Simulation summary

ZrCuGa2 [P4/mmm], (111) surface, ending in ZrCuGa2 over ZrCuGa2
functional: r2SCAN meta-GGA
outward relaxation of surface Ga atoms relative to the slab center: 0.09 Å
outward relaxation of surface Zr atoms relative to the slab center: -0.10 Å
outward relaxation of surface Cu atoms relative to the slab center: -0.10 Å

Cu<sub>3</sub>Ti<sub>2</sub> [No. 129], (101) face, outermost layer TiCu, subsurface TiCu and 2 Cu
functional: r2SCAN meta-GGA
directionally averaged tensile surface stress: 1.9 N/m

CuFeS2 [I-42d], (101) surface, ending in half a plane of S over Fe, S and Cu, from the bulk band edges
functional: HSE06 hybrid DFT
ionization energy: 6.79 eV

tetracalcium phosphate [No. 4], (100) face, outermost layer Ca (out of CaO), subsurface Ca, O (out of CaO), 2 O and O, from the bulk band edges
functional: HSE06 hybrid DFT
ionization energy: 5.66 eV

InBi<sub>2</sub>AgS<sub>5</sub> [No. 36], In-site Sn (Sn<sub>In</sub>)
functional: HSE06 hybrid DFT
transition level ε(+1/-1) measured from the VBM: 1.07 eV
transition level ε(+1/-1) measured down from the CBM: 0.79 eV

zinc-blende magnesium selenide [No. 216], (211) face, outermost layer a half layer of MgSe, subsurface MgSe, from the bulk band edges
functional: r2SCAN+rVV10
electron affinity: 3.86 eV

PdCaF<sub>4</sub> [No. 140], (112) face, outermost layer F, subsurface 2 F, from the bulk band edges
functional: HSE06 hybrid DFT
electron affinity: 5.01 eV

SrCu2GeS4 [P3221], (10-10) surface, ending in S over S and Sr
functional: r2SCAN meta-GGA
energy of occupied surface states above the valence band maximum: 0.29 eV
energy separation of unfilled surface states below the conduction-band bottom: 0.14 eV
directionally averaged tensile surface stress: 0.1 N/m

ScGa3N4 [Cm], (11-1) surface, ending in Ga2N2 over ScGaN2, from the bulk band edges
functional: r2SCAN meta-GGA
electron affinity: 3.81 eV

α-quartz silica [No. 154], Pd<sub>i</sub> diffusion, 1+ charge state, unpaired electrons: 1
functional: HSE06 hybrid DFT
migration barrier height along [0 0 1]: 0.39 eV

ScZrN2 [P4/mmm], dilute Cu solute
functional: r2SCAN meta-GGA
remark: it replaces Sc
enthalpy of dissolution per solute atom at saturation: 1.35 eV
volume change: -0.4 Å³ per solute atom

InAgSbS<sub>4</sub> [No. 74], (011) face, outermost layer Ag, subsurface 4 S
functional: r2SCAN meta-GGA
work function Φ: 5.84 eV

TiNaCsO<sub>3</sub> [No. 63], O self-interstitial (O<sub>i</sub>), defect formation energy minimized over growth conditions
functional: r2SCAN with HSE06 band edges
formation energy at the VBM for charge state +2: 1.32 eV
formation energy at the VBM for charge state +1: 1.13 eV
formation energy at the VBM for charge state 0: 2.14 eV
formation energy at the VBM for charge state -1: 5.03 eV
formation energy at the VBM for charge state -2: 8.41 eV

InCuAgF<sub>6</sub> [No. 15], (001) face, outermost layer a half layer of Ag, subsurface F, from the bulk band edges
functional: r2SCAN meta-GGA
electron affinity: 5.27 eV

MgCu<sub>2</sub>GeSe<sub>4</sub> [No. 121]
functional: r2SCAN meta-GGA
formation enthalpy: -0.58 eV/atom

1T-SnS2, Er on Sn's site, in the growth that favours it most
functional: r2SCAN+rVV10 with HSE06 band edges
formation energy at the VBM for charge state +1: 1.04 eV
formation energy at the VBM for charge state 0: 1.88 eV
formation energy at the VBM for charge state -1: 2.43 eV

NiSrGe<sub>3</sub> [No. 107], dilute Ag impurity
functional: r2SCAN meta-GGA
remark: it replaces Ni; with a chemical potential of -0.6 eV for the replaced atom
E<sub>sol</sub> relative to the pure solute element: 0.38 eV

Mg<sub>6</sub>Ge<sub>2</sub>Si [No. 71], (110) face, outermost layer 3 Mg, subsurface Ge<sub>2</sub>Si, from the bulk band edges
functional: HSE06 hybrid DFT
ionization energy: 3.33 eV

Y4C7 [P21/c], interstitial H, in the growth that favours it most
functional: r2SCAN with HSE06 band edges
defect formation energy with E<sub>F</sub> halfway between the VBM and CBM: 0.06 eV

wurtzite-stannite copper cadmium germanium sulfide, Ge-on-Cu antisite defect (Ge<sub>Cu</sub>)
functional: r2SCAN with HSE06 band edges
remark: further charges may be stable
no. of unpaired e⁻ (charge +2): 1
no. of unpaired e⁻ (charge +1): 0.00

HfSiO4 [I41/amd], F on O's site next to La on Hf's site
functional: r2SCAN meta-GGA
metastable transition level ε(0/-1) measured from the VBM: 5.59 eV

Cu2ScO4 [I41/a], (211) surface, ending in O over Cu, from the bulk band edges
functional: r2SCAN meta-GGA
electron affinity: 5.44 eV

gadolinium titanate [No. 12]
functional: r2SCAN meta-GGA
computed minimum direct energy gap: 4.43 eV
observed: Gd2Ti2O7 (cubic pyrochlore, Fd-3m): band gap = 3.5 eV

Ta<sub>3</sub>LiO<sub>8</sub> [No. 15], (22-1) face, outermost layer O, subsurface O, 2 O, O, O and LiTa<sub>3</sub>, from the bulk band edges
functional: HSE06 hybrid DFT
ionization energy: 8.78 eV